[r2SCAN+rVV10] Si(100)(2×1)-Cl, one Cl atop each dimer atom, etch step (*Ge)SiCl3 + *Ge-Cl → *Ge-*Ge + SiCl4(g) (SiCl4 leaving, with a neighbour's Cl; once the site has reacted with 2 Cl2; Ge in place of three of the site's Si neighbours), in-plane supercell area: 1.18 nm2 (remark: this method missed its lab check on desorption; a better way to the gas may need less; includes the strain of a crowded layer; other bonds change too): reaction energy of the product desorption step = 0.22 eV
[RPBE//r2SCAN+rVV10] β-Si3N4(0001) substrate with reactive-site densities of 6.0 NH2/nm² and 6.0 NH/nm², reaction N-H* + Zr(NEtMe)4 → N-Zr(NEtMe)3* + HNEtMe (first ligand exchange), 1.50 nm² simulation cell (remark: not checked against measurements; includes a rearrangement after desorption): E_des (product) = -1.52 eV
[r2SCAN+rVV10] α-cristobalite SiO2(101) with 4.9 single silanols per nm², etch step (*NH)(*O)2SiF + HF(g) + H2O(g) → (*NH)(*O)SiF2 + *OH + H2O(g) (HF breaking the Si-O back bond, with H2O as the proton's relay; NH in place of one of the site's O neighbours), 1.63 nm² cell (remark: not checked against measurements; a better way to the gas may need less): energy required to desorb the volatile reaction product = 0.72 eV
[RPBE//r2SCAN+rVV10] (100) surface of Si0.5Ge0.5 whose dimers each carry OH on silicon and H on germanium, on alternate sides of the row, etch step (*Ge)(*GeH)(*Si)Si(OH) + HF(g) + HF(g) → (*Ge)(*GeH)SiF(OH) + *SiH + HF(g) (HF breaking the Si-Si back bond, with a second HF as the proton's relay), initial coordination shell of Si: O at 1.66 Å, Si at 2.36 Å, two Ge at 2.40 and 2.47 Å, rupture of the 2.36 Å bond, supercell area 1.22 nm² (remark: not checked against measurements; a better way to the gas may need less; one random arrangement of the alloy): energy required to desorb the volatile reaction product = 0.21 eV
[RPBE//r2SCAN+rVV10] hydroxylated monoclinic HfO2(-111), with 2.3 terminal OH, 2.3 bridging OH and 2.3 H2O per nm², reaction O-H* + SiMe3(NMe2) → O-SiMe3* + HNMe2 (first ligand exchange), 1.31 nm² cell (remark: not checked against measurements; includes a rearrangement after desorption; the by-product is still bonded): energy cost of releasing the product molecule from the surface into the gas phase = -1.49 eV
[RPBE//r2SCAN+rVV10] (0001) surface of GaN with hydrogen coverage outside the reaction site and a single silicon atom in the nearest like top-layer position not bonded to that site, reaction CH3* + H* → CH4(g) (recombinative desorption) at two neighbouring top atoms (Ga-CH3 and Ga-H), H coverage of 3/4 monolayer, surface supercell of 1.05 nm² (remark: not checked against measurements; includes a rearrangement after desorption; its electronic state is in doubt): E_des (product) = -0.55 eV
[rev-vdW-DF2//r2SCAN+rVV10] H-covered Ge(001)-2×1, strained by −1.5% in its plane, reaction H* + H* → H2(g) (recombinative desorption; both atoms leave one Ge atom) with both atoms from the first of two neighbouring top atoms that aren't dimerised (GeH-H and GeH-H), 2.48 nm² simulation cell (remark: not checked against measurements; includes a rearrangement after desorption): E_des (product) = -0.20 eV
[RPBE//r2SCAN+rVV10] NiCl2 surface with (10-14) orientation, ligand transfer Cl* + Si(CH3)3(NMe2) → NMe2* + SiCl(CH3)3, which hands NMe2 to a top Ni atom (originally bonded to 5 Cl), in-plane supercell area: 1.44 nm2 (remark: not checked against measurements; includes a rearrangement after desorption; its electronic state is in doubt): reaction energy of the product desorption step = -1.12 eV
[rev-vdW-DF2//r2SCAN+rVV10] AlN(10-10) terminated by Al–NH2 and N–H groups (one per surface Al and N, respectively), reaction NH2* + aniline → NHPh* + NH3 (surface group's replacement), computational cell spanning 0.93 nm^2 (remark: not checked against measurements; includes a rearrangement after desorption): energy cost of releasing the product molecule from the surface into the gas phase = -1.12 eV
[RPBE//r2SCAN+rVV10] Ru(0001) with 1.0×10¹⁴ O/cm² on its terrace, etch step *RuO2 + *O → RuO3(g) (the Ru is an adatom, and takes O from the terrace), in-plane supercell area: 1.01 nm2 (remark: not checked against measurements): reaction energy of the product desorption step = 2.72 eV, energy to desorb the gaseous product from its lowest-energy adsorbed form found = 3.46 eV
[RPBE//r2SCAN+rVV10] W(110) with 3.5×10¹⁴ I/cm² on its terrace, etch step *WI + *I → WI2(g) (the W is an adatom, and takes I from the terrace), in-plane supercell area: 1.13 nm2 (remark: not checked against measurements; the open-shell product is less sure): reaction energy of the product desorption step = 5.56 eV, energy to desorb the gaseous product from its lowest-energy adsorbed form found = 5.73 eV
[r2SCAN+rVV10] OH-terminated α-Al2O3(0001) with a bridging-OH coverage of 15.3 per nm², reaction O-H* + W(NtBu)2(NMe2)2 → O-W(NtBu)2(NMe2)* + HNMe2 (first ligand exchange), 1.37 nm² simulation cell (remark: not checked against measurements; includes a rearrangement after desorption; other bonds change too): E_des (product) = -0.74 eV
[rev-vdW-DF2//r2SCAN+rVV10] otherwise clean Si(001)-2×1 in which one Sb atom sits in the nearest like top site that has no bond to the site, reaction H* + H* → H2(g) (recombinative desorption) at neighbouring atoms of two dimers in one row (Si-H and Si-H), 2.36 nm² simulation cell (remark: not checked against measurements; a bare dimer is flat rather than buckled in some state; includes a rearrangement after desorption): E_des (product) = -0.41 eV
[r2SCAN+rVV10] Mo(110) with 3.6 Br per nm² on its terrace, etch step *MoBr3 + *Br → MoBr4(g) (the Mo is an adatom, and takes Br from the terrace), 1.12 nm² cell (remark: not checked against measurements; the open-shell product is less sure): reaction energy of the product desorption step = 6.35 eV